DFT results

We ran r2SCAN+U on Ti5AmSr4O15 (C2/m) and found that its oxygen 2p occupation number per atom is 5.0 and its occupied O 2p band center relative to the Fermi level is -4.97 eV.
We ran DFT-r2SCAN on Ti5NbGa3 (P63/mcm) and found that its plasma energy is 1.93 eV, its RMS Fermi velocity is 2.27 ×10⁵ m/s, its interconnect figure of merit ρλ is 34.7 ×10⁻¹⁶ Ω m², its lowest free-carrier plasma energy is 1.55 eV, its ħω_p (max) is 2.52 eV and its best-axis ρλ is 20.4 ×10⁻¹⁶ Ω m².